At the r2SCAN meta-GGA level, Ru6 Sc5 Ti1 (space group #71) shows an unscreened Drude plasma frequency ħω_p of 6.36 eV, a minimum Drude plasma frequency over polarization directions of 6.10 eV, a lowest-energy plasmon of 11.09 eV, a fraction of incident sunlight absorbed by an opaque specimen of 41 %, a luminous transmittance T_lum for a 10 nm thin film of 28 % and a width of the energy range where the principal components of Re ε differ in sign of 0.00 eV. According to r2SCAN meta-GGA, C2 Nb1 Sn2 Zr3 (space group #156) has an interband part of Im ε(ω) at a photon energy of 0.5 eV of 41, an interband part of Im ε(ω) at a photon energy of 0.75 eV of 30, an interband part of Im ε(ω) at a photon energy of 1 eV of 29, an interband part of Im ε(ω) at a photon energy of 1.25 eV of 21, an interband part of Im ε(ω) at a photon energy of 1.5 eV of 17 and an interband part of Im ε(ω) at a photon energy of 2 eV of 16.